First-principles data

crystal	system	functional	Ge-F distance at the transition state (a bond that the reaction forms) [Å]	F-H distance at the transition state (a bond that the reaction forms) [Å]	Ge-H distance at the transition state (a bond that the reaction forms) [Å]	F-H distance at the transition state (a bond that the reaction breaks, shorter of two) [Å]	F-H distance at the transition state (a bond that the reaction breaks, longer of two) [Å]	Ge-Ge distance at the transition state (a bond that the reaction breaks) [Å]
Ge(100)-(2×1), with one H on each dimer atom	etch step (*Ge)2(*GeH)GeF + HF(g) + HF(g) → (*Ge)2GeF2 + *GeH2 + HF(g) (HF breaking the Ge-Ge dimer bond, with a second HF as the proton's relay), 1.28 nm² cell	r2SCAN+rVV10	2.12	1.40	2.11	0.99	0.99	3.33